Simulation summary

| Compound | Symmetry | Functional | V/N [Å³ per atom] |
|---|---|---|---|
| ordered NaBr₀.₇₅Cl₀.₂₅ | Pm-3m | rSCAN | 25 |